[PBEsol ΔSCF on r2SCAN+rVV10 geometries] hydroxylated monoclinic ZrO2(-111), with 4.5 bridging OH per nm², surface Zr atom (bonded to 6 O; 1.4 Å below the adsorbate-free surface's top heavy atom) beside intact adsorbed EtCOOH, coverage 0.75 per nm² (remark: its lab check passed, but had no case like this; its calibration, in a metal, may not carry over; at best metastable, as a reacted form is lower; a bond of the surface opens; less sure for a transition metal in a compound): BE(Zr 3d5/2) relative to E_vac of the surface prior to adsorption (single-line experimental calibration) = 186.08 eV
[PBEsol on rescaled r2SCAN geometries] zirconium(III) nitride (Fm-3m, no. 225), self-supporting film (orientation (110), thickness 1.78 nm), number of atomic layers N = 11 (remark: not checked against measurements): energy per atom relative to the bulk crystal at 0 K = 0.245 eV per atom, effective surface energy γ_eff at 0 K (excess energy per nominal area) = 2.95 J/m2
[DFT-PBEsol] antipolar o-ZrO2 (Pbca) with 6.25% of cation sites occupied by Y and 3.12% by W, σ = 0, single SQS configuration, Zr29Y2WO64 (remark: not checked against measurements): energy relative to the polar orthorhombic Pca2_1 phase = -11.7 meV per formula unit
[r2SCAN on HSE06 geometries] 4H-carborundum, point defect Be_{Si}, 4H polytype, charge -1, spin 1/2, on the hexagonal site of Si, about Cs symmetry, nucleus: C with 1 Be at 1.83 Å and 3 Si at 1.85 to 1.86 Å, 3.21 Å from the atom with the most spin, mean of 2 alike: N↑ − N↓ in the atom's Voronoi cell = 0.046 electrons
[DFT (r2SCAN)] P-doped ZnTe (F-43m, 5.6×10²⁰ cm⁻³, 3.12% of Te sites substituted), neutral dopant in a periodic supercell, lattice parameters fixed at undoped r2SCAN+rVV10 values, -43m site symmetry (remark: not checked against measurements): average bond length around P = 2.321 Å, shift of P away from its nominal lattice site = 0.00 Å, average nearest-neighbor distance of the replaced atom in the undoped crystal = 2.633 Å
[DFT (r2SCAN)] zinc-blende Si0.5Ge0.5, (O_{i}–P_{Ge}) defect complex, an ordered alloy, charge +1, Cs symmetry, local vibrational mode: the 3rd highest of 7, mainly a stretch of Si-P: Δω_harm (²⁸Si→³⁰Si, one Si at 2.29 Å from defect P) = -4.6 cm⁻¹
[DFT (r2SCAN)] Au self-diffusion along the Σ5 (001) twist grain boundary in fcc Au (remark: this method missed its lab check; may depend on the cell's width): activation energy in the easiest direction minus the bulk value = -0.51 eV
[optB86b-vdW on r2SCAN geometries] AlSc (Pm-3m, no. 221), point defect Ge_{Al}, chemical-potential range limited by precipitation of the pure elements or by vacancies forming spontaneously, without other compounds as competing phases (remark: not checked against measurements): solution energy of Ge under Sc-rich conditions, relative to bulk Ge = -1.15 eV, solution energy of Ge under Al-rich conditions, relative to bulk Ge = -0.20 eV
[PBEsol on HSE06 geometries] wurtzite gallium mononitride (P63mc, no. 186), (S_{N}–Mn_{Ga}) defect complex, charge 0, spin 5/2, about Cs symmetry, nucleus: Ga with 3 N at 1.91 to 1.92 Å and 1 S at 2.23 Å, 3.72 Å from the atom with the most spin, mean of 2 alike (remark: the isotropic part lacks core polarization): isotropic hf interaction constant a of ⁶⁹Ga = 6.03 MHz, ⁶⁹Ga anisotropic hyperfine parameter b (A∥ = a + 2b) = 0.58 MHz
[r2SCAN+rVV10] single Nb adatom supported on a MoTe2 monolayer sheet (remark: the adatom is metastable, as it's lower once it enters or rearranges the surface): shortest distance to an Te atom at the most stable adsorption site = 2.69 Å, adatom z coordinate at its ground-state site, with the clean surface's topmost atom at z = 0 = 1.58 Å, QTAIM (Bader) charge at the minimum-energy site = 0.70 e, magnitude of the adatom's Hirshfeld magnetic moment (spin only) at the lowest-energy site = 2.95 μ_B
[HISS] S in place of C close to the boundary between the SiO2 film and the 4H-SiC(11-20) substrate, interface 1, 2.2 Å inside the 4H-SiC (remark: one site in one model; shallow levels aren't counted): lowest-formation-energy charge state with the Fermi level at the valence band edge of 4H-SiC = 1 e, lowest-formation-energy charge state at the 4H-SiC conduction band minimum = 0.00 e
[r2SCAN+rVV10] a 6-atom Pd cluster on monolayer 1T-HfS2, unreacted with the surface (remark: this method missed its lab check; a larger cell may hold a lower, longer shape): energy of the non-flat (heaped or upright) geometry referenced to the flat-lying geometry = 0.09 eV
[r2SCAN on r2SCAN+rVV10 geometries] As2Se3 glass, reaction As-As + HF → As-F + H-As of one molecule with one As-As bond, d(As–As) = 2.52 Å for a single typical bond, attacked As: 2 Se, 1 As, leaving As: 2 Se, 1 As, at 93/106° to the bond (remark: the same calculation in r2SCAN+rVV10 missed its lab check on reaction energies; a learned potential made the glass): energy of reaction from the separated gas molecule and glass, negative when energetically favored = 0.70 eV
[HISS] one F atom replacing one O atom in a-InGaZnO4 at a reduced density of 5.53 g/cm³, O site originally coordinated by Ga (1.90 Å) and three In (2.25, 2.25 and 2.32 Å) (remark: a learned potential made the glass; not checked against measurements; one site in one model): Fermi level, counted upwards from the conduction band minimum, at which the ion takes two electrons and parts into a neutral O vacancy and a distant ion (charge +1) = -0.78 eV
[r2SCAN on r2SCAN+rVV10 geometries] hydroxylated (111)-oriented slab of bixbyite In2O3 with 3.4 bridged OH groups per nm², N atom (in C12H33HfN4; bonded to H, 2 C and Hf; donating an H bond to O) of reacted Hf(NEtMe)4 (turned into C12H33HfN4 (with H from the slab, on O)), adsorbed at a surface density of 0.56 × 10¹⁴ per cm² (remark: other products may be lower): Bader effective charge of nitrogen in the ground state = -1.24 e, net Bader charge of the core-ionized nitrogen atom, core-hole charge included = -1.23 e, change in adsorbate Bader electron population from the ground state to the core-hole state (overestimates electron transfer) = 0.14
[hybrid DFT (HSE06)] MgO (Fm-3m), N on O's site, net spin 1 μB at charge 0 and 0 μB at charge -1 (remark: such energies were too low in their lab check): vertical emission energy for radiative electron capture at charge state 0 = 2.80 eV, vertical optical ionization energy, electron to the conduction band, initial charge state -1 = 5.37 eV, photon energy of vertical emission on hole capture at charge -1, if radiative = 1.17 eV, vertical optical ionization energy, hole to the valence band, initial charge state 0 = 3.74 eV
[HSE06 ΔSCF on r2SCAN+rVV10 geometries] bare zinc-blende ZnS(110), Br atom (bonded to Zn of the surface; accepting an H bond from S) of reacted HBr (split into Br (on Zn) and H (on S)), adsorbed at a surface density of 0.82 × 10¹⁴ per cm² (remark: not checked against measurements; other products may be lower): Br 3d5/2 core-electron binding energy shift (ΔCEBE) relative to Br bound to H in an isolated HBr molecule = -3.79 eV
[G0W0@ωB97X-D3(BJ)//ωB97X-D3(BJ)] gaseous NiOF, name: fluorooxonickel (remark: not checked against measurements): binding energy of occupied level 1 counted down from the HOMO, degenerate levels counted once = 12.1 eV, binding energy of occupied level 2 counted down from the HOMO, degenerate levels counted once = 12.4 eV, binding energy of occupied level 3 counted down from the HOMO, degenerate levels counted once = 12.5 eV, binding energy of occupied level 4 counted down from the HOMO, degenerate levels counted once = 12.6 eV, binding energy of occupied level 5 counted down from the HOMO, degenerate levels counted once = 12.6 eV, binding energy of occupied level 6 counted down from the HOMO, degenerate levels counted once = 12.6 eV
[rev-vdW-DF2] bare Cu(110), band of the symmetric Si-C stretch of CH3 bonded to Si (one mode per cell) at the reacting site after the step SiMe3(NMe2) → SiMe3* + NMe2*, 1.1 nm² cell (remark: such values missed their lab check in r2SCAN+rVV10; the product may have lower forms): harmonic wavenumber = 594 cm⁻¹
[DFT (r2SCAN)] non-crystalline In-Ga oxide of metal composition In:Ga = 2:1, O atom (bonded to 2 In and 2 Ga; 3.34 Å from the defect) at an O vacancy (charge 0; the missing O was bonded to 1 In and 2 Ga; nearest metals In at 1.8 Å, Ga at 1.8 Å, Ga at 2.7 Å, Ga at 3.0 Å and In at 3.6 Å) (remark: such values missed their lab check; a learned potential made the glass; the structure isn't a minimum in HSE06; it may ionize in a larger cell): ¹⁷O NMR quadrupolar coupling parameter C_Q = -1.16 MHz, η_Q = 0.69
[HSE06 on r2SCAN geometries] amorphous 2:3:1 indium-gallium-zinc oxide, O vacancy holding one H (charge 0; as H on metal; the missing O was bonded to 1 In, 2 Ga and 1 Zn; nearest metals Ga at 1.9 Å, Zn at 2.1 Å, Ga at 2.5 Å, In at 2.7 Å and Ga at 3.3 Å) (remark: not checked against measurements; a learned potential made the glass; it may ionize in a larger cell; this form is never the stable one in HSE06): standard deviation of the full EPR spectrum due to In, Ga and H hyperfine splittings = 78.6 mT, standard deviation σ of the entire In, Ga and H hyperfine pattern in ESR after removing the nucleus with the largest contribution = 45.7 mT, spin participation ratio (as a fraction of a cell of about 170 atoms) = 0.045
[rev-vdW-DF2] AlCpCl adsorbed on Al/Cu-terminated η2-CuAl(001) (axes b < c < a): shortest Al-Cu distance (adsorbate Al, surface Cu) = 2.31 Å, shortest Cl-Al distance (adsorbate Cl, surface Al) = 2.31 Å, maximum Al–C bond distance in the adsorbate = 2.44 Å, longest C-C bond length in the adsorbate = 1.43 Å, Al–Cl bond length in the adsorbate = 2.61 Å
[r2SCAN+rVV10//rev-vdW-DF2] acetylacetonate adlayer on the Al/Ru-terminated RuAl(110) slab, 1.77 nm² cell, acac: acetylacetonate (remark: not checked against measurements; the slab's lower magnetic state isn't used): Ē_f per adsorbate (θ = 0.6 nm⁻², zero of energy: CH4(g), H2O(g), H2(g)) = 3.84 eV, Ē_f per adsorbate (θ = 1.1 nm⁻², zero of energy: CH4(g), H2O(g), H2(g)) = 3.74 eV, Ē_f per adsorbate (θ = 1.7 nm⁻², zero of energy: CH4(g), H2O(g), H2(g)) = 3.85 eV, Ē_f per adsorbate (θ = 2.3 nm⁻², zero of energy: CH4(g), H2O(g), H2(g)) = 3.85 eV, Ē_f per adsorbate (θ = 2.8 nm⁻², zero of energy: CH4(g), H2O(g), H2(g)) = 4.02 eV, Ē_f per adsorbate (θ = 3.4 nm⁻², zero of energy: CH4(g), H2O(g), H2(g)) = 4.38 eV
[r2SCAN+rVV10] clean Ru(0001) surface, band of the antisymmetric deformation of CH3 bonded to In (4 modes per cell) at the reacting site after the step InMe3 → InMe2* + Me*, cell area 1.0 nm² (remark: such values missed their lab check in r2SCAN+rVV10; the product may have lower forms): harmonic band position averaged over modes with intensities as weights = 1427 cm⁻¹, vibrational wavenumber in the harmonic approximation with hydrogen exchanged for deuterium = 1035 cm⁻¹
[transition-state theory on RPBE//r2SCAN+rVV10] otherwise clean InSb(110) surface, reaction CH3* + H* → CH4(g) (recombinative desorption) at two top atoms that face each other across a trough (In-CH3 and Sb-H), 1.80 nm² surface cell (remark: r2SCAN+rVV10 missed its lab check on barriers): log10(k/s⁻¹) at 300 °C = 4.3, log10(k/s⁻¹) at 400 °C = 5.4, log10(k/s⁻¹) at 500 °C = 6.3
[DD-PBE0 + transition-state theory with r2SCAN prefactors] interstitial hydrogen in amorphous indium gallium zinc oxide (In:Ga:Zn = 1:1:2), realization no. 6 of the 162-atom cell (remark: a learned potential made the glass; the activation energy is too high, to judge by measurements): activation energy of diffusion for the defect in the +1 charge state, 100–400 °C = 1.13 eV, base-10 logarithm of the diffusivity prefactor D_0 in cm²/s in the +1 charge state, 100–400 °C = -1.7
[hybrid DFT (HSE06)] cassiterite (tin(IV) oxide), (Sb_{Sn}–In_{Sn}) defect complex, charge +1, spin 1/2, about Cs symmetry, nucleus: In with 6 O at 2.10 to 2.28 Å, part of the defect, 2.28 Å from the atom with the most spin (remark: the isotropic part lacks core polarization): ¹¹⁵In isotropic hyperfine constant = -45.9 MHz, axial hyperfine parameter b for indium-115 (with A∥ = a + 2b) = -1.80 MHz
[HSE06+D3(BJ)] V_Mo near the a-SiO2/1L-MoS2 interface, interface 1, 3.1 Å into the single-layer MoS2, bonded to 6 S (remark: one site in one model; the carrier is trapped on other atoms nearby): total spin magnetization in charge state -3 = 1 μ_B, shortest S-S distance across the vacancy in charge state -3 = 2.02 Å, Hirshfeld spin population of the most spin-polarized atom, Mo, charge state -3 = 0.32 μ_B
[DFT (LDA)] polar orthorhombic (Pca21) Hf0.25Zr0.75O2 with Si on 3.12% of the cation sites, σ = 0, single SQS configuration, Zr24Hf7SiO64 (remark: not checked against measurements): Hill average of the bulk modulus, K_H = 218 GPa, polycrystalline shear modulus in the Hill approximation = 104 GPa
[RPBE on r2SCAN geometries] moly disilicide (I4/mmm, no. 139), Ir interstitial migration (remark: not checked against measurements): in-plane migration barrier, (001) plane = 3.12 eV, upper bound on the migration barrier for three-dimensional diffusion = 3.54 eV
[optB88-vdW//rev-vdW-DF2] reaction Al(N(CH3)2)3* → Al(N(CH3)2)2* + N(CH3)2* on Al/Ni-terminated NiAl(110) precovered with 1.2 iPr-amd per nm², 1.64 nm² cell, iPr-amd: N,N'-diisopropylacetamidinate (remark: the same calculation in rev-vdW-DF2 missed its lab check on clean surfaces' barriers; any barrier to entering the layer is left out): transition-state energy referenced to the vapor-phase reactant = -1.06 eV
[r2SCAN+rVV10 on r2SCAN geometries] AlN (P63mc), cleavage on the (0001) plane, wurtzite structure, cut between atomic planes 1.90 Å apart, with Al outermost on one side and N on the other (remark: not checked against measurements; may depend on the slab's thickness): relaxed W_sep (1×1 cell, total for the two surfaces) = 7.84 J/m2, unrelaxed cleavage energy (total for both faces) = 8.34 J/m2